- C8H12O4 (P-1), at 8 GPa: r2SCAN+D3(BJ) largest O–ligand distance in the first coordination shell 1.215 angstrom, relative volume variation -19.58 %
- CO2-III (Cmce), at 2 GPa: HSE06+D3 largest O–ligand distance in the first coordination shell 1.161 angstrom, relative volume variation -15.12 %